Simulation summary

[HSE06 on r²SCAN geometries] a-InGaZnO4 at a low density of 5.53 g/cm³, In atom (neighbours O at 2.10, 2.12, 2.14 and 2.23 Å; H at 1.81 Å; nearest metal Ga at 3.16 Å; 1.81 Å from the defect) at interstitial H (charge -1; as H on metal; nearest metals In at 1.8 Å, In at 2.1 Å, Zn at 2.9 Å, In at 3.4 Å and In at 3.5 Å) (remark: such values missed their lab check, which had only other elements; a learned potential made the glass; usually not the lowest form at this charge): quadrupole coupling C_Q of ¹¹⁵In = -113 MHz, field-gradient asymmetry η = 0.46